With r²SCAN with half a core hole, we obtain for an O atom (neighbours Zn at 2.05 Å (which has 5 O), In at 2.14 Å (5 O), In at 2.17 Å (6 O), In at 2.17 Å (5 O); 3.39 Å from the defect) at an O vacancy (charge +2; the missing O was bonded to 3 In and 1 Zn; nearest metals Zn at 1.3 Å, In at 2.3 Å, In at 2.4 Å, In at 2.9 Å and Zn at 3.2 Å) in amorphous indium-zinc oxide (5:1 In:Zn) (1 eV broadening, energy scale calibrated to ZnO's measured peak) (remark: not checked against measurements; a learned potential made the glass; includes a lasting rearrangement of the glass) an O K-edge XAS peak cross-section (1st of 4 peaks) of 0.76 Mb, a cross section at the 2nd of 4 maxima in the O K-edge NEXAFS of 0.97 Mb, an O K-edge XANES intensity at the top of peak 3 of 4 (as a cross section) of 1.06 Mb and a cross section at the 4th of 4 maxima in the O K-edge XANES of 0.81 Mb.